DFT results

formula; space group; case; theory; remark; result; expt.
tetragonal ordered W0.75Mo0.25O3; P4, no. 75; uniaxial strain ε = -2% along [001]; PBEsol; -; "energy relative to the unstrained structure 3.829 meV per atom; σ (uniaxial, tension positive) -4.610 GPa"; -
hexagonal ordered BiIn0.5Ga0.5O3; P-6m2, no. 187; -; PBEsol; -; computed direct gap E_g,dir 1.900 eV; -
SnSi4C5; I-4; at 12 GPa; GFN1-xTB (tight binding); -; cell volume per atom 11.0 Å³/atom; -
Cd2SSe; R3m; +3% biaxial strain in the (0001) plane; PBEsol; -; out-of-plane strain normal to (0001) -2.618 %; -
trigonal ordered ZnSe0.5Te0.5; P3m1, no. 156; (11-20)-plane biaxial strain: +1.5%, cell clamped out of plane; PBE; -; lowest ω_opt(Γ) (< 0 if imaginary) 47.09 cm^-1; -
Cs2AgSbBr6 double perovskite; Fm-3m; -1% biaxial strain in the (001) plane; PBEsol; -; computed direct gap E_g,dir 1.804 eV; -
Cu2Mn2AsSb; P21/m; -3% uniaxial strain along [100]; SevenNet-0 (machine-learned potential); -; cell volume per atom 16.0 Å³/atom; -
tetragonal CoNiCu; I4mm, no. 107; under biaxial strain of -1% in the (100) plane; PBEsol; -; "cell length c 10.47 angstrom; D_calc 9.487 g/cm³; mean nearest-neighbour (NN) spacing 2.411 angstrom; shortest bond length from Co to its first coordination sphere 2.397 angstrom; largest Co–ligand distance in the first coordination shell 2.503 angstrom; out-of-plane strain normal to (100) 0.745 %"; -
triclinic ordered Sn0.25Ge0.25Si0.5O2; P1, no. 1; uniaxial strain ε = +0.8% along [001]; PBE+D3(BJ); -; computed band gap E_g 2.91 eV; -
Hf3VCN3; Amm2; +3% shear strain between [010] and [001]; LAK; doubtful; "energy relative to the unstrained structure 5.418 meV per atom; τ_shear 4.990 GPa"; -
cubic iron monosilicide (FeSi); F-43m, no. 216; -; MACE-MPA-0 (machine-learned potential); -; cell volume per atom 17.8 Å³/atom; -
tetragonal WO3; P4/ncc; +3.6% biaxial strain in the (001) plane; PBEsol; -; computed band gap E_g 0.51 eV; WO3 (P21/c): band gap 2.6 eV (n-type)